the gas-phase reaction [AlMe2(vinyl)]2 → 2 AlMe2(vinyl) was studied in CCSD(T)//PBE0-D3(BJ) (remark: not checked against measurements), where its ΔH$_{diss}$(298 K) equals 112.6 kJ/mol.
The reaction [C5H8O2]H* + RuO4 → [C5H8O2]ORuO2(OH)* at a full inhibitor layer of pivalic acid (bound by tBuCOOH + OH* → C5H9O2* + H2O; 2.8 per nm²) on amorphous SiO2 with 4.1 OH per nm² (1.45 nm² cell, gas at 10 Pa) was studied in transition-state theory on rev-vdW-DF2//r2SCAN+rVV10 (remark: not checked against measurements; one patch of a glass that a learned potential made; the slab has a lower form; with estimated vibrations), where its log10 of the net rate per site in s⁻¹ at 150 °C, ignoring competing reactions equals -9.7, its log10 of the net rate per site in s⁻¹ at 250 °C, ignoring competing reactions equals -7.7 and its log10 of the net rate per site in s⁻¹ at 350 °C, ignoring competing reactions equals -6.4.